First-principles data

Calculations on triclinic C10H24CdCl2N4S2 (space group P-1, no. 2) with r2SCAN+rVV10 yield a C 2p orbital occupancy per atom of 2.8, a carbon 2p band centre (filled states only, valence band top at zero) of -4.29 eV, a S 3p orbital occupancy per atom of 4.3, a sulfur 3p band centre (filled states only, valence band top at zero) of -1.88 eV, a Cl 3p orbital occupancy per atom of 5.7 and a chlorine 3p band centre (filled states only, valence band top at zero) of -1.62 eV.